Computed values

Crystal & Space group & Functional & Result \\
\hline
hexagonal VRe$_3$C$_2$ & P6$_3$/mmc & PBEsol & volume 11.2 Å³/atom \\
CsLi2TaSi4O12 & C2 & r2SCAN & mean surface energy of the equilibrium shape 0.57 J/m²; share of the equilibrium shape on its main form of face 64 % \\